First-principles data

At the r2SCAN with half a core hole level, an O atom (of a hydroxyl; neighbours Ga at 1.88 Å (which has 4 O), Zn at 2.03 Å (4 O), Zn at 2.14 Å (6 O); H at 1.020 Å; 1.02 Å from the defect) at interstitial H (charge +1; as a hydroxyl; nearest metals Ga at 2.3 Å, Ga at 2.3 Å, Zn at 2.7 Å, In at 2.8 Å and Zn at 3.0 Å) in amorphous 2:1:2 indium-gallium-zinc oxide (spectral broadening 1 eV, measured ZnO peak used as the energy calibration standard) (remark: such values missed their lab check; a learned potential made the glass) shows an E<sub>onset</sub> (O K-edge, σ = 0.25 Mb) of 534.80 eV, a centroid energy of the O K-edge absorption spectrum between 528 and 548 eV of 540.54 eV, a location of the 1st of 4 maxima in the O K-edge absorption cross-section of 536.8 eV, an absorption peak position E<sub>peak</sub> at the O K edge (peak 2 of 4) of 540.6 eV, an energy of the 3rd of 4 absorption maxima at the oxygen K edge of 542.5 eV and an energy of the 4th of 4 peaks in the oxygen K-edge X-ray absorption spectrum of 546.6 eV.
According to transition-state theory on optB88-vdW//r2SCAN+rVV10, the reaction RuEt(CO)2* + H2 → RuH(CO)2* + C2H6 on methylated amorphous SiO2 (a model of SiOCH), with 2.8 Si-CH3 and 1.4 OH per nm², carrying the product of O-H* + RuCpEt(CO)2 → O-RuEt(CO)2* + CpH (A = 1.45 nm², P = 10 Pa) (remark: not checked against measurements; one patch of a glass that a learned potential made; the adsorbed molecule has a nearly broken bond; the slab may have a lower form) has an activation energy for reaction out of the adsorbed state from the Arrhenius equation at 250 °C of 0.05 eV and a base-10 logarithm of the unimolecular rate constant from the adsorbed state in s⁻¹ at 250 °C of 11.9.
At the GGA-PBEsol level, the (223) surface of NiSi<sub>2</sub> (fluorite structure, unreconstructed, vicinal to (111), terraces terminated by a complete Si-Ni-Si trilayer, third most stable edge termination in PBEsol at mid-range chemical potentials, lowest-coordinated atom 4-fold Ni, Si deficit of 1 per period relative to bulk plus terraces) (remark: not checked against measurements) shows a surface energy γ (chemical potentials midway between the pure elements' limits) of 1.49 J m⁻².
At the RPBE level, the Cu–vacancy pair moving on the Ti sublattice in delta-TiN (path: the lowest for long-range travel) (remark: a rival form or path lies close; not checked against measurements) shows an activation volume for migration (positive when the barrier increases with pressure) of 7.2 Å^3, a strain derivative of the migration barrier for biaxial strain in the (001) plane (tensile positive), minimum over orientations of -187 meV/%, a maximum ∂E<sub>m</sub>/∂ε<sub>biax</sub> over orientations, (001) plane, tensile strain positive of -170 meV/%, a minimum strain derivative of the migration barrier over orientations, uniaxial stress along [100] (tensile strain positive) of -83 meV/% and a maximum strain derivative of the migration barrier over orientations, uniaxial stress along [100] (tensile strain positive) of -69 meV/%.